In4Al2NP5 (space group Pm, no. 6), Si_{P} (site 4 of 5), 1 out of 10; r2SCAN meta-GGA; cell parameter a: 6.845 Å; length of lattice vector b: 3.952 Å; lattice parameter c: 9.838 Å; average nearest-neighbor distance at the 4-coordinate dopant site: 2.511 Å; relative change in mean atomic volume: 0.576 %
Cd4Hg2Se5Te (space group P3m1), Ga substituting for Hg (site 2 of 2), 1 in 6; HSE06 hybrid DFT (remark: doubtful: it includes the strain energy of another functional's geometry); substitution energy: -0.19 eV
Ag2HgGeSe2Te2 (space group C2), Cu substituting for Hg, 1 in 4; DFT (PBEsol); theoretical E_gap (HOMO-LUMO): 0.000 eV
Co2FeSi (space group Fm-3m), Ge substituting for Co, 1 in 16; HSE06 hybrid DFT; N(E) within ~0.4 eV of EF: 0.112 states/eV per atom; DOS spin polarization near EF: 78.71 %; M_tot per cell: 49 μ_B; maximum local spin moment: 3.380 μ_B